ordered InAs0.25P0.75 in No. 215, Mn at an interstitial site, ordered alloy | DD-RSH-CAM (remark: this charge state isn't settled) | dNN(Mn–P) at q = +2 2.53 Å